Computed values

Y5S7 (C2/m, No. 12) / r²SCAN+rVV10 / calculated density 4.08 g/cm^3 / energy relative to the most stable decomposition products -4 meV/atom / cohesive energy per atom 6.03 eV atom⁻¹ / density of states at the Fermi level 0.12 per eV per atom [measured: density = 4.18 g/cm³ (X-ray)]
Tl (Fm-3m) / DFT (r2SCAN) / calculated density 11.39 g/cm^3 / cohesive energy per atom 2.07 eV atom⁻¹ / density of states at the Fermi level 0.593 per eV per atom [measured: Tl (hcp, P63/mmc): cohesive energy = 182 kJ/mol; Tl (α, hexagonal, P63/mmc): density = 11.85 g/cm³ (293 K)]
Ni2MnGa (Fm-3m, No. 225) / DFT (r2SCAN) / calculated density 8.37 g/cm^3 / energy relative to the most stable decomposition products 11 meV/atom / cohesive energy per atom 4.22 eV atom⁻¹ / density of states at the Fermi level 0.81 per eV per atom [measured: density = 8.1 g/cm³ (cubic austenite, single crystal, composition close to stoichiometric)]
MgHf3N (Pm-3m) / DFT (r2SCAN) / calculated density 10.79 g/cm^3 / energy relative to the most stable decomposition products 140 meV/atom / cohesive energy per atom 5.82 eV atom⁻¹ / density of states at the Fermi level 0.55 per eV per atom
Sr3Zn2Sb4 (C2/m, No. 12) / DFT (r2SCAN) / calculated density 5.39 g/cm^3 / energy relative to the most stable decomposition products 9 meV/atom / cohesive energy per atom 2.92 eV atom⁻¹ / density of states at the Fermi level 0.10 per eV per atom
CuHg2AlS4 (I-42m, No. 121) / DFT (r2SCAN) / calculated density 5.88 g/cm^3 / energy relative to the most stable decomposition products 32 meV/atom / cohesive energy per atom 3.10 eV atom⁻¹
LiBaPb11 (C2/m) / r²SCAN+rVV10 / calculated density 9.95 g/cm^3 / energy relative to the most stable decomposition products 33 meV/atom / cohesive energy per atom 3.09 eV atom⁻¹ / density of states at the Fermi level 0.33 per eV per atom
Cd7Zn8GeSe8S8 (P1, No. 1) / DFT (r2SCAN) / calculated density 4.92 g/cm^3 / energy relative to the most stable decomposition products 103 meV/atom / cohesive energy per atom 2.82 eV atom⁻¹
Hf4TiN6 (Cmcm, No. 63) / DFT (r2SCAN) / calculated density 10.91 g/cm^3 / energy relative to the most stable decomposition products 112 meV/atom / cohesive energy per atom 7.14 eV atom⁻¹ / density of states at the Fermi level 0.10 per eV per atom
SrCaSi3 (Cmcm) / DFT (LDA) / calculated density 3.24 g/cm^3 / energy relative to the most stable decomposition products 16 meV/atom / density of states at the Fermi level 0.41 per eV per atom
dihafnium nitride (Hf2N) (P42/mnm, No. 136) / r²SCAN+rVV10 / calculated density 13.48 g/cm^3 / energy relative to the most stable decomposition products 12 meV/atom / cohesive energy per atom 7.46 eV atom⁻¹ / density of states at the Fermi level 0.40 per eV per atom
NbIn (I4/mmm, No. 139) / r²SCAN+rVV10 / calculated density 8.19 g/cm^3 / energy relative to the most stable decomposition products 71 meV/atom / cohesive energy per atom 4.76 eV atom⁻¹ / density of states at the Fermi level 0.73 per eV per atom
zinc-blende cadmium telluride (F-43m, No. 216) / r²SCAN+rVV10 / calculated density 5.75 g/cm^3 / energy relative to the most stable decomposition products -287 meV/atom / cohesive energy per atom 2.43 eV atom⁻¹ [measured: density = 5.86 g/cm³ (cubic), cohesive energy = 99 kcal/mol (ZnS type, atomization enthalpy at 298 K, thermochemical cycle)]
La4Co3FeO12 (P-1) / r²SCAN+U / calculated density 7.01 g/cm^3 / energy relative to the most stable decomposition products 7 meV/atom
Sc3BO6 (Cmc21, No. 36) / DFT (r2SCAN) / calculated density 3.98 g/cm^3 / energy relative to the most stable decomposition products 56 meV/atom / cohesive energy per atom 7.04 eV atom⁻¹
Ba3In3Al2 (Cmcm) / DFT (r2SCAN) / calculated density 5.11 g/cm^3 / energy relative to the most stable decomposition products 18 meV/atom / cohesive energy per atom 3.05 eV atom⁻¹ / density of states at the Fermi level 0.41 per eV per atom
GaPO4 (C2221) / DFT (r2SCAN) / calculated density 3.27 g/cm^3 / energy relative to the most stable decomposition products 8 meV/atom / cohesive energy per atom 5.24 eV atom⁻¹ [measured: density = 3.26 g/cm³ (orthorhombic (pseudotetragonal), metastable modification, X-ray density)]
Y4As3 (I-43d) / r²SCAN+D4 / calculated density 5.86 g/cm^3 / energy relative to the most stable decomposition products 101 meV/atom / density of states at the Fermi level 0.91 per eV per atom
Al6Ge5 (R-3c) / DFT (r2SCAN) / calculated density 3.95 g/cm^3 / energy relative to the most stable decomposition products 47 meV/atom / cohesive energy per atom 3.68 eV atom⁻¹
Cs2HfO3 (Cmcm, No. 63) / DFT (r2SCAN) / calculated density 6.33 g/cm^3 / energy relative to the most stable decomposition products -71 meV/atom / cohesive energy per atom 5.40 eV atom⁻¹
Mg3RhIn (Cmcm, No. 63) / DFT (r2SCAN) / calculated density 4.95 g/cm^3 / energy relative to the most stable decomposition products -35 meV/atom / cohesive energy per atom 2.97 eV atom⁻¹ / density of states at the Fermi level 0.32 per eV per atom
TaFeGe (Pnma) / DFT (r2SCAN) / calculated density 11.80 g/cm^3 / energy relative to the most stable decomposition products -19 meV/atom / cohesive energy per atom 5.75 eV atom⁻¹ / density of states at the Fermi level 0.44 per eV per atom
HfIr2 (I41/amd, No. 141) / DFT (r2SCAN) / calculated density 19.52 g/cm^3 / energy relative to the most stable decomposition products -7 meV/atom / cohesive energy per atom 7.79 eV atom⁻¹ / density of states at the Fermi level 0.54 per eV per atom
SrSn2P2 (R-3m, No. 166) / DFT (r2SCAN) / calculated density 4.90 g/cm^3 / energy relative to the most stable decomposition products -11 meV/atom / cohesive energy per atom 3.61 eV atom⁻¹